Calculated properties

compound, space group, theory, volume [Å³/atom]
BaGa2SnO6, P4/mmm, DFT-r2SCAN, 11.6